GGA-PBEsol gives rhombohedral lithium azide (LiN3) [R-3m, rhombohedral] a static k value of 9.0.